{"compound": "Al2PSb", "space_group": "#160", "system": "(0001) in-plane biaxial strain of +2.4%", "method": "r2SCAN meta-GGA", "length of lattice vector a [Å]": 4.212, "c-axis length [Å]": 20.05, "theoretical density [g cm⁻³]": 3.343, "mean NN distance [Å]": 2.472, "shortest bond length from Sb to its first coordination sphere [Å]": 2.623, "distance from Sb to its farthest first-shell neighbor [Å]": 2.665}